dissociation of adsorbed RhH(PF₃)₂ into adsorbed Rh(PF₃)₂ and H on the Al/Rh-terminated RhAl(110) surface by harmonic transition-state theory on r2SCAN+rVV10//rev-vdW-DF2 (remark: the same calculation in rev-vdW-DF2 missed its lab check on barriers) -> log₁₀ of the forward rate constant kf (s⁻¹) at 200 °C 12.9, log₁₀ of the forward rate constant kf (s⁻¹) at 300 °C 13.0, log₁₀ of the forward rate constant kf (s⁻¹) at 400 °C 13.0, 300 °C reverse rate constant per site at unit coverages, log10(k/s⁻¹) 10.5
reaction Al(CH3)(Cp)* → Al(Cp)* + CH3* on Al-terminated θ-CuAl2(001) by harmonic transition-state theory on RPBE//rev-vdW-DF2 (remark: a bond is so stretched that an adsorbate may be little more than its pieces; the barrier may be far too high, as the path may not begin at the reactant's lowest pose; the path may not begin at the reactant's pose) -> log₁₀ of the forward rate constant kf (s⁻¹) at 200 °C 9.7, log₁₀ of the forward rate constant kf (s⁻¹) at 300 °C 10.4, log₁₀ of the forward rate constant kf (s⁻¹) at 400 °C 10.9
AlClI_ads → AlI_ads + Cl_ads on aluminum-terminated Al₃Ti(110) by harmonic transition-state theory on RPBE//rev-vdW-DF2 -> log₁₀ of the forward rate constant kf (s⁻¹) at 200 °C 8.7, log₁₀ of the forward rate constant kf (s⁻¹) at 300 °C 9.4, log₁₀ of the forward rate constant kf (s⁻¹) at 400 °C 9.8, 300 °C reverse rate constant per site at unit coverages, log10(k/s⁻¹) 11.8
the reaction CH2NH* → CHNH* + H* on Rh(111) by harmonic transition-state theory on optB88-vdW//rev-vdW-DF2 (remark: the same calculation in rev-vdW-DF2 missed its lab check on barriers) -> log₁₀ of the forward rate constant kf (s⁻¹) at 200 °C 8.6, log₁₀ of the forward rate constant kf (s⁻¹) at 300 °C 9.4, log₁₀ of the forward rate constant kf (s⁻¹) at 400 °C 10.0, 300 °C reverse rate constant per site at unit coverages, log10(k/s⁻¹) 6.8, log10 of the reaction probability per gas-surface collision at 300 °C 0.0
reaction Co(iPr-amd)2* → Co(CH3CH(CH2)NC(CH3)NCH(CH3)CH3)(iPr-amd)* + H* on Co/Si-terminated CoSi(100), iPr-amd: N,N'-diisopropylacetamidinate by harmonic transition-state theory on rev-vdW-DF2 (remark: this method missed its lab check on barriers; close to its periodic image, so may depend on the cell's size; the barrier may be too low, as DFT didn't follow the whole path) -> log₁₀ of the forward rate constant kf (s⁻¹) at 200 °C 7.7, log₁₀ of the forward rate constant kf (s⁻¹) at 300 °C 8.5, log₁₀ of the forward rate constant kf (s⁻¹) at 400 °C 9.0
breakdown of CH₃NH₂ already adsorbed on Al/Ni-terminated NiAl(110) into CH₃* and NH₂* by harmonic transition-state theory on r2SCAN+rVV10//rev-vdW-DF2 (remark: the same calculation in rev-vdW-DF2 missed its lab check on barriers) -> log₁₀ of the forward rate constant kf (s⁻¹) at 200 °C -6.5, log₁₀ of the forward rate constant kf (s⁻¹) at 300 °C -2.8, log₁₀ of the forward rate constant kf (s⁻¹) at 400 °C -0.2, 300 °C reverse rate constant per site at unit coverages, log10(k/s⁻¹) -1.5, log10 of the reaction probability per gas-surface collision at 300 °C -9.6
elementary step Mo(H₂O)(NH₂)* → Mo(NH₂)* + H₂O* on the Mo/N termination of β-Mo₂N(001) by harmonic transition-state theory on rev-vdW-DF2 (remark: this method missed its lab check on barriers; the saddle is mainly another motion than the bond's breaking) -> log₁₀ of the forward rate constant kf (s⁻¹) at 200 °C 6.2, log₁₀ of the forward rate constant kf (s⁻¹) at 300 °C 7.5, log₁₀ of the forward rate constant kf (s⁻¹) at 400 °C 8.4, 300 °C reverse rate constant per site at unit coverages, log10(k/s⁻¹) 9.1
reaction SiCl2I* → SiClI* + Cl* on Si-terminated ZrSi2(021) (axes c < a < b) by harmonic transition-state theory on optB88-vdW//rev-vdW-DF2 (remark: the same calculation in rev-vdW-DF2 missed its lab check on barriers; the barrier may be too low, as DFT didn't follow the whole path) -> log₁₀ of the forward rate constant kf (s⁻¹) at 200 °C 9.2, log₁₀ of the forward rate constant kf (s⁻¹) at 300 °C 9.7, log₁₀ of the forward rate constant kf (s⁻¹) at 400 °C 10.1, 300 °C reverse rate constant per site at unit coverages, log10(k/s⁻¹) 4.0
surface reaction SiH₃SiH₂SiH₂_ads → SiH₂SiH₂_ads + SiH₃_ads on C54 TiSi₂(111), Si termination by harmonic transition-state theory on optB88-vdW//rev-vdW-DF2 (remark: the same calculation in rev-vdW-DF2 missed its lab check on barriers) -> log₁₀ of the forward rate constant kf (s⁻¹) at 200 °C 6.8, log₁₀ of the forward rate constant kf (s⁻¹) at 300 °C 7.8, log₁₀ of the forward rate constant kf (s⁻¹) at 400 °C 8.5, 300 °C reverse rate constant per site at unit coverages, log10(k/s⁻¹) 6.5
bond-scission step SiClN(C(CH₃)(NCH(CH₃)₂))(CH(CH₃)₂)(ad) → Cl(ad) + SiN(C(CH₃)(NCH(CH₃)₂))(CH(CH₃)₂)(ad) on the Si-terminated (111) facet of NiSi₂ by harmonic transition-state theory on rev-vdW-DF2 (remark: this method missed its lab check on barriers) -> log₁₀ of the forward rate constant kf (s⁻¹) at 200 °C 6.7, log₁₀ of the forward rate constant kf (s⁻¹) at 300 °C 7.8, log₁₀ of the forward rate constant kf (s⁻¹) at 400 °C 8.5, 300 °C reverse rate constant per site at unit coverages, log10(k/s⁻¹) 5.7
the reaction Ir(acac)(CO)2* → Ir(CH3C(O)CC(CH3)O)(CO)2* + H* on Ir(111) precovered with 7.4 O per nm², 1.61 nm² cell, acac: acetylacetonate by harmonic transition-state theory on RPBE//rev-vdW-DF2 (remark: may be too fast, as any rise to the separated fragments isn't counted; the reactant is unbound in this method, so this means little) -> log₁₀ of the forward rate constant kf (s⁻¹) at 200 °C -5.5, log₁₀ of the forward rate constant kf (s⁻¹) at 300 °C -2.4, log₁₀ of the forward rate constant kf (s⁻¹) at 400 °C -0.1
dissociation step *CCC → *C2 + *C on the (111) facet of Mo by harmonic transition-state theory on optB88-vdW//rev-vdW-DF2 (remark: the same calculation in rev-vdW-DF2 missed its lab check on barriers) -> log₁₀ of the forward rate constant kf (s⁻¹) at 200 °C 5.9, log₁₀ of the forward rate constant kf (s⁻¹) at 300 °C 7.1, log₁₀ of the forward rate constant kf (s⁻¹) at 400 °C 8.0, 300 °C reverse rate constant per site at unit coverages, log10(k/s⁻¹) -2.1
CH₂NC* dissociation to CHNC* + H* at the (0001) surface of cobalt by harmonic transition-state theory on optB88-vdW//rev-vdW-DF2 (remark: the same calculation in rev-vdW-DF2 missed its lab check on barriers) -> log₁₀ of the forward rate constant kf (s⁻¹) at 200 °C 8.1, log₁₀ of the forward rate constant kf (s⁻¹) at 300 °C 8.9, log₁₀ of the forward rate constant kf (s⁻¹) at 400 °C 9.4, 300 °C reverse rate constant per site at unit coverages, log10(k/s⁻¹) 9.0
the reaction Al(CH3)Cl2* → Al(CH3)Cl* + Cl* on Cu(111) by harmonic transition-state theory on optB88-vdW//rev-vdW-DF2 (remark: the same calculation in rev-vdW-DF2 missed its lab check on barriers) -> log₁₀ of the forward rate constant kf (s⁻¹) at 200 °C 9.8, log₁₀ of the forward rate constant kf (s⁻¹) at 300 °C 10.4, log₁₀ of the forward rate constant kf (s⁻¹) at 400 °C 10.8, 300 °C reverse rate constant per site at unit coverages, log10(k/s⁻¹) 12.1, log10 of the reaction probability per gas-surface collision at 300 °C 0.0
CH₃OH* dissociation to CH₃O* + H* at the (10-15) surface of ruthenium by harmonic transition-state theory on rev-vdW-DF2 (remark: this method missed its lab check on barriers) -> log₁₀ of the forward rate constant kf (s⁻¹) at 200 °C 10.6, log₁₀ of the forward rate constant kf (s⁻¹) at 300 °C 11.0, log₁₀ of the forward rate constant kf (s⁻¹) at 400 °C 11.3, 300 °C reverse rate constant per site at unit coverages, log10(k/s⁻¹) 3.0, log10 of the reaction probability per gas-surface collision at 300 °C 0.0
the reaction SiH4* → SiH3* + H* on W(110) by harmonic transition-state theory on RPBE//rev-vdW-DF2 (remark: it probably has a faster way to split) -> log₁₀ of the forward rate constant kf (s⁻¹) at 200 °C 12.8, log₁₀ of the forward rate constant kf (s⁻¹) at 300 °C 12.8, log₁₀ of the forward rate constant kf (s⁻¹) at 400 °C 12.8, 300 °C reverse rate constant per site at unit coverages, log10(k/s⁻¹) 9.6, log10 of the reaction probability per gas-surface collision at 300 °C 0.0
CHC* → CH* + C* on Ru/Si-terminated RuSi(110) (CsCl structure) by harmonic transition-state theory on r2SCAN+rVV10//rev-vdW-DF2 (remark: the same calculation in rev-vdW-DF2 missed its lab check on barriers; a much lower path may exist) -> log₁₀ of the forward rate constant kf (s⁻¹) at 200 °C -3.4, log₁₀ of the forward rate constant kf (s⁻¹) at 300 °C -0.6, log₁₀ of the forward rate constant kf (s⁻¹) at 400 °C 1.4, 300 °C reverse rate constant per site at unit coverages, log10(k/s⁻¹) 3.7
reaction CoCp(CO)2* → Co(cyclo[CCHCHCHCH])(CO)2* + H* on Si-terminated CoSi2(111) precovered with 1.3 Co(Cp) per nm², surface cell area 1.49 nm² by harmonic transition-state theory on optB88-vdW//rev-vdW-DF2 (remark: the same calculation in rev-vdW-DF2 missed its lab check on clean surfaces' barriers; an adsorbed state may be short-lived) -> log₁₀ of the forward rate constant kf (s⁻¹) at 200 °C 4.8, log₁₀ of the forward rate constant kf (s⁻¹) at 300 °C 6.2, log₁₀ of the forward rate constant kf (s⁻¹) at 400 °C 7.2
the reaction Si2Cl6* → 2 SiCl3* on Si-terminated Mo3Si(110) by harmonic transition-state theory on RPBE//rev-vdW-DF2 (remark: only an estimate, as no saddle converged; the reactant is unbound in this method, so this means little) -> log₁₀ of the forward rate constant kf (s⁻¹) at 200 °C 6.2, log₁₀ of the forward rate constant kf (s⁻¹) at 300 °C 7.4, log₁₀ of the forward rate constant kf (s⁻¹) at 400 °C 8.3
conversion of Rh(CH₂CHCH₂)(CO)₂* + H* to Rh(CO)₂* + CH₃CHCH₂* on the Si-terminated (011) slab of RhSi in the MnP structure (unit cell with b < a < c) by harmonic transition-state theory on RPBE//rev-vdW-DF2 (remark: only an estimate, as no saddle converged) -> log10(kf/s⁻¹) at 200 °C, per site at unit coverages 10.5, log10(kf/s⁻¹) at 300 °C, per site at unit coverages 11.1, log10(kf/s⁻¹) at 400 °C, per site at unit coverages 11.4, 300 °C reverse rate constant per site at unit coverages, log10(k/s⁻¹) 2.6
reaction CH4* → CH3* + H* on Al-terminated RuAl(100) precovered with 5.6 CH3 per nm², surface cell area 1.07 nm² by harmonic transition-state theory on optB88-vdW//rev-vdW-DF2 (remark: the same calculation in rev-vdW-DF2 missed its lab check on clean surfaces' barriers) -> log₁₀ of the forward rate constant kf (s⁻¹) at 200 °C -4.5, log₁₀ of the forward rate constant kf (s⁻¹) at 300 °C -1.9, log₁₀ of the forward rate constant kf (s⁻¹) at 400 °C 0.0, log10 of the probability of reaction per impinging gas molecule at 300 °C, provided the layer does not block it -13.5
COOH(ads) → CO(ads) + OH(ads) on γ-TiAl(110) with Al termination by harmonic transition-state theory on r2SCAN+rVV10//rev-vdW-DF2 (remark: the same calculation in rev-vdW-DF2 missed its lab check on barriers; the slab's lower magnetic state isn't used) -> log₁₀ of the forward rate constant kf (s⁻¹) at 200 °C 12.6, log₁₀ of the forward rate constant kf (s⁻¹) at 300 °C 12.7, log₁₀ of the forward rate constant kf (s⁻¹) at 400 °C 12.8, 300 °C reverse rate constant per site at unit coverages, log10(k/s⁻¹) -0.8
the reaction AlH2(CH2CHCH2)* → AlH(CH2CHCH2)* + H* on Al/Ir-terminated IrAl(110) by harmonic transition-state theory on optB88-vdW//rev-vdW-DF2 (remark: the same calculation in rev-vdW-DF2 missed its lab check on barriers; a bond is so stretched that an adsorbate may be little more than its pieces) -> log₁₀ of the forward rate constant kf (s⁻¹) at 200 °C 12.1, log₁₀ of the forward rate constant kf (s⁻¹) at 300 °C 12.3, log₁₀ of the forward rate constant kf (s⁻¹) at 400 °C 12.4
NH* dissociation to H* and N* on the Si-terminated (112) surface of tetragonal MoSi₂ by harmonic transition-state theory on rev-vdW-DF2 (remark: this method missed its lab check on barriers) -> log₁₀ of the forward rate constant kf (s⁻¹) at 200 °C 1.3, log₁₀ of the forward rate constant kf (s⁻¹) at 300 °C 3.4, log₁₀ of the forward rate constant kf (s⁻¹) at 400 °C 4.8
CCHCO* fragmentation step giving CHC* + CO* on an Ni(111) slab by harmonic transition-state theory on RPBE//rev-vdW-DF2 -> log₁₀ of the forward rate constant kf (s⁻¹) at 200 °C 10.1, log₁₀ of the forward rate constant kf (s⁻¹) at 300 °C 10.8, log₁₀ of the forward rate constant kf (s⁻¹) at 400 °C 11.2, 300 °C reverse rate constant per site at unit coverages, log10(k/s⁻¹) 0.3
surface reaction Al(acac)(CH₃)(ads) → Al(CH₃)(ads) + acac(ads) on Al₃Sc(111) with Al/Sc termination, acac: acetylacetonate by harmonic transition-state theory on rev-vdW-DF2 (remark: this method missed its lab check on barriers; DFT didn't follow the whole path) -> log₁₀ of the forward rate constant kf (s⁻¹) at 200 °C 7.5, log₁₀ of the forward rate constant kf (s⁻¹) at 300 °C 8.3, log₁₀ of the forward rate constant kf (s⁻¹) at 400 °C 9.0, 300 °C reverse rate constant per site at unit coverages, log10(k/s⁻¹) 8.2
the reaction Al(N(CH3)2)F2* → AlF2* + N(CH3)2* on Al-terminated Al3Ta(110) by harmonic transition-state theory on rev-vdW-DF2 (remark: this method missed its lab check on barriers) -> log₁₀ of the forward rate constant kf (s⁻¹) at 200 °C 1.8, log₁₀ of the forward rate constant kf (s⁻¹) at 300 °C 3.8, log₁₀ of the forward rate constant kf (s⁻¹) at 400 °C 5.2, 300 °C reverse rate constant per site at unit coverages, log10(k/s⁻¹) 9.5, log10 of the reaction probability per gas-surface collision at 300 °C 0.0